Calculated properties

BiMn2VO7 (space group Cm), +2% biaxial strain in the (001) plane by LAK (remark: doubtful) -> m_h* (harmonic average over directions) 2.290 m0
rubidium fluorosulfite (space group P2_1/m), -1% biaxial strain in the (001) plane by PBEsol+D3 -> m_h* (harmonic average over directions) 3.550 m0, strain energy E_s 0.840 meV/atom, mean biaxial stress (tension positive) -0.778 GPa
scandium orthoniobate (space group P-4m2) by GGA-PBE -> m_h* (harmonic average over directions) 1.426 m0
VFeSb (space group F-43m), on the lattice of NbFeSb by GGA-PBEsol -> m_h* (harmonic average over directions) 1.137 m0, arithmetic mean of the Voigt and Reuss shear moduli 45.76 GPa, modulus of elasticity (Hill average) 121.5 GPa, elastic stiffness constant C11 223.7 GPa, elastic stiffness constant C12 64.85 GPa